First-principles data

ZrO2 (Pca2₁) doped with Sn at 6.25% of the cation sublattice, film orientation (111), biaxial strain +2%, one Zr30Sn2O64 SQS, switching path: uniform, via tetragonal by r²SCAN+rVV10 (remark: this method missed its lab check; real films switch at far lower fields) => intrinsic Ec from the steepest slope of the path (forward) 7.1 MV/cm, Ec (intrinsic, max. path slope, backward) 7.6 MV/cm
vacancy-compensated In-doped Pca2₁ HfO2, In on 6.25% of cation sites and vacancies on 1.56% of O sites, film orientation (001), biaxial strain -2%, one Hf30In2O63 SQS, switching path: uniform, via tetragonal by PBEsol (remark: the same calculation in r2SCAN+rVV10 missed its lab check; real films switch at far lower fields) => intrinsic Ec from the steepest slope of the path (forward) 15.1 MV/cm, Ec (intrinsic, max. path slope, backward) 16.7 MV/cm
Mg- and Mo-codoped o-ZrO2 (Pca2₁), Mg at 6.25% and Mo at 6.25% of the cation sublattice, fully relaxed, one Zr28Mg2Mo2O64 SQS, uniform switching through the tetragonal P4_2/nmc structure by r2SCAN (remark: the same calculation in r2SCAN+rVV10 missed its lab check; real films switch at far lower fields) => intrinsic Ec from the steepest slope of the path (forward) 6.3 MV/cm, Ec (intrinsic, max. path slope, backward) 6.1 MV/cm
vacancy-compensated Ba-doped Pca2₁ Hf0.5Zr0.5O2, Ba on 3.12% of cation sites and vacancies on 1.56% of O sites, (001) film with εxx = εyy = +3% in the film plane, one Zr16Hf15BaO63 SQS supercell, homogeneous reversal via space group Pbcm, O atoms traversing the cation planes by LDA (remark: the same calculation in r2SCAN+rVV10 missed its lab check; real films switch at far lower fields) => intrinsic Ec from the steepest slope of the path (forward) 15.0 MV/cm, Ec (intrinsic, max. path slope, backward) 14.9 MV/cm